First-principles data

W2Mo(10-10) surface in P-3m1, No. 164, 11.5 Å thick film / LDA / mean distance to the closest neighbouring atom: 2.611 Å / film thickness measured between the outermost atomic centers: 9.894 Å / separation of the closest pair of atoms: 2.527 Å
Nb2W3Mo2(100) surface in C2/m, No. 12, 14.8 Å thick film / LDA / mean distance to the closest neighbouring atom: 2.673 Å / film thickness measured between the outermost atomic centers: 13.81 Å / separation of the closest pair of atoms: 2.622 Å